Computed values

C2H9N11O8 (C2/c), under 1 GPa; r²SCAN+D3(BJ); dilatation ΔV/V: -3.799 %
Kr (P63/mmc), under 2 GPa; HSE06+D3; dilatation ΔV/V: -31.46 %
NiTa7 (I4/mmm), under 1.5 GPa; r2SCAN meta-GGA; dilatation ΔV/V: -0.715 %
CO2 (Pbcn), under 3 GPa; HSE06+D3 (remark: doubtful: two programs disagree under rVV10); dilatation ΔV/V: -20.43 %
LaTaO4 (I41/a), at 20 GPa; r2SCAN meta-GGA; dilatation ΔV/V: -12.76 %
Pb3CdSe4 (I4/mmm), at 4 GPa; r2SCAN meta-GGA; dilatation ΔV/V: -6.236 %
Fe3GeO4 (I-42m), under 6 GPa; r2SCAN meta-GGA (remark: not the ground state); dilatation ΔV/V: -3.911 %
Al5InAs4P2 (P3m1), under 6 GPa; HSE06 hybrid DFT; dilatation ΔV/V: -6.537 %
Ga3MoZr4 (I4/mcm), under 16 GPa; r2SCAN meta-GGA; dilatation ΔV/V: -9.544 %
CoRhCaP2 (I-4m2), under 16 GPa; r2SCAN meta-GGA; dilatation ΔV/V: -9.759 %
CTe2 (P42/mnm), under 0.5 GPa; HSE06+D3; dilatation ΔV/V: -10.20 %
CrLi2NaO4 (I-42m), under 7.5 GPa; r2SCAN meta-GGA; dilatation ΔV/V: -11.68 %
Zn3Be2S5 (R3m), under 2.5 GPa; r2SCAN meta-GGA; dilatation ΔV/V: -2.734 %
AgCu2Cl4 (P-42m), at 1 GPa; r2SCAN meta-GGA; dilatation ΔV/V: -3.642 %
NiCo3Ta2Si6 (R3m), under 12 GPa; r2SCAN meta-GGA; dilatation ΔV/V: -5.479 %
tetragonal CrB, under 5 GPa; r2SCAN meta-GGA; dilatation ΔV/V: -1.468 %
Mo3TiS2Te6 (P3m1), under 3 GPa; r²SCAN+rVV10; dilatation ΔV/V: -6.079 %
Sn4CuPt3Ba2 (P-4m2), under 1 GPa; r2SCAN meta-GGA; dilatation ΔV/V: -1.152 %
Bi2Te3-type In2Te3, under 1 GPa; r²SCAN+D3(BJ); dilatation ΔV/V: -2.764 %
Mo2VTi2 (R-3m), under 2 GPa; r2SCAN meta-GGA; dilatation ΔV/V: -1.114 %
Cu2Co2Ti3 (I4/mmm), under 6 GPa; DFT (PBEsol); dilatation ΔV/V: -3.429 %
tetragonal CHN (I4mm), under 2 GPa; HSE06+D3; dilatation ΔV/V: -17.72 %
RuSrO3 (I4/mcm), under 1.5 GPa; r2SCAN meta-GGA; dilatation ΔV/V: -0.790 %
TiHfSr2O6 (P4/mmm), under 7.5 GPa; HSE06 hybrid DFT; dilatation ΔV/V: -3.702 %